Simulation summary

When a layer of atomic H on the Si-terminated tetragonal WSi2(112) surface (9.7 H atoms/nm²) is calculated with rev-vdW-DF2 (remark: this method missed its lab check on pure metals), the mean adsorption energy per H atom (H taken from gaseous ½ H2, negative if exothermic) is -0.43 eV. We ran rev-vdW-DF2 on a layer of atomic H on the stepped Mo(321) surface (10.8 H atoms/nm²) (remark: this method missed its lab check on pure metals) and found that its mean adsorption energy per H atom (H taken from gaseous ½ H2, negative if exothermic) is -0.73 eV. We ran r2SCAN+rVV10 on rescaled rev-vdW-DF2 geometries on a layer of atomic H on the Al/Sc-terminated Al3Sc(111) surface (10.3 H atoms/nm²) (remark: the same calculation in rev-vdW-DF2 missed its lab check on pure metals) and found that its mean adsorption energy per H atom (H taken from gaseous ½ H2, negative if exothermic) is -0.34 eV. When a layer of atomic H on the Si-terminated NiSi2(111) surface (9.8 H atoms/nm²) is calculated with BEEF-vdW on rescaled rev-vdW-DF2 geometries (remark: the same calculation in rev-vdW-DF2 missed its lab check on pure metals), the mean adsorption energy per H atom (H taken from gaseous ½ H2, negative if exothermic) is -0.12 eV. When a layer of atomic H on the Al/Ni-terminated NiAl(110) surface (10.0 H atoms/nm²) is calculated with rev-vdW-DF2 (remark: this method missed its lab check on pure metals), the mean adsorption energy per H atom (H taken from gaseous ½ H2, negative if exothermic) is -0.25 eV. We ran RPBE on rescaled rev-vdW-DF2 geometries on a layer of atomic H on the Si-terminated tetragonal MoSi2(112) surface (9.7 H atoms/nm²) (remark: the same calculation in rev-vdW-DF2 missed its lab check on pure metals) and found that its mean adsorption energy per H atom (H taken from gaseous ½ H2, negative if exothermic) is -0.27 eV. We ran BEEF-vdW on rescaled rev-vdW-DF2 geometries on a layer of atomic H on the Ir(111) surface (10.3 H atoms/nm²) (remark: the same calculation in rev-vdW-DF2 missed its lab check on pure metals) and found that its mean adsorption energy per H atom (H taken from gaseous ½ H2, negative if exothermic) is -0.22 eV. We ran r2SCAN+rVV10 on rescaled rev-vdW-DF2 geometries on a layer of atomic H on the Si-terminated IrSi(011) surface (axes b < a < c, 10.2 H atoms/nm²) (remark: the same calculation in rev-vdW-DF2 missed its lab check on pure metals) and found that its mean adsorption energy per H atom (H taken from gaseous ½ H2, negative if exothermic) is -0.62 eV.